First-principles data

Task: estimate the r2SCAN ΔSCF on r2SCAN+rVV10 geometries result for an F atom (in ClF, which has no bond to the surface; bonded to Cl) of reacted ClF3 (split into ClF (with no bond to the surface), CH3F (with CH3 from the slab, with no bond to the surface) and F (on Si)) on α-cristobalite SiO$_{2}$(101) slab with 4.9 Si-bound CH$_{3}$ per nm² of surface (coverage 0.61 per nm²) (remark: not checked against measurements; other products may be lower).
Answer: initial-state part of the F 1s shift (relative to F bonded to Cl in gaseous ClF3, a mean over 3 such atoms) -0.27 eV

Q: What does r2SCAN ΔSCF on r2SCAN+rVV10 geometries give for an F atom (in a molecule with no bond to the surface; bonded to Cl) of intact adsorbed ClF3 on OH- and H-passivated Si(100)-2×1 (one of each per dimer, OH lining one side of the row and H the other) (coverage 0.85 per nm²) (remark: not checked against measurements; the surface is metastable, as it has a lower form; at best metastable, as a reacted form is lower)?
A: The initial-state part of the F 1s shift (relative to F bonded to Cl in gaseous ClF3, 1.61 Å from its heavy neighbour) is -1.58 eV.